DFT results

Formula  System  Functional  Remark  net Bader charge of the molybdenum atom in the ground state [e]  Bader charge on Mo in the core-hole state, including the charge of the hole [e]
bare Mo(110)  surface Mo atom (bonded to 10 Mo, and to O and Mo of the adsorbate; level with the adsorbate-free surface's top heavy atom) beside reacted MoOCl4 (split into ClMoO (on Mo) and 3 × Cl (on Mo)), coverage 0.89 per nm²  r2SCAN on r2SCAN+rVV10 geometries  other products may be lower  0.25  -0.22